Task: estimate the rev-vdW-DF2 result for the reaction Mo(PhMe)2(g) + 7 chd(g) → Mo(s) + 28/3 C6H6(g) + 8 H2(g) (chd: 1,3-cyclohexadiene) (remark: this method missed its lab check, putting depositions too far uphill).
Answer: electronic reaction energy -1.60 eV, reaction free energy with each gas at 1 bar (200 °C) -8.49 eV, reaction free energy with each gas at 1 bar (300 °C) -9.59 eV and reaction free energy with each gas at 1 bar (400 °C) -10.71 eV

Task: estimate the r2SCAN+rVV10//rev-vdW-DF2 result for the reaction Rh(cod)Cp(g) + 26 H2O(g) → Rh(s) + 13 CO2(g) + 69/2 H2(g) (cod: 1,5-cyclooctadiene) (remark: this method missed its lab check, putting depositions too far uphill).
Answer: electronic reaction energy 14.61 eV, reaction free energy with each gas at 1 bar (200 °C) -2.11 eV, reaction free energy with each gas at 1 bar (300 °C) -4.33 eV and reaction free energy with each gas at 1 bar (400 °C) -6.64 eV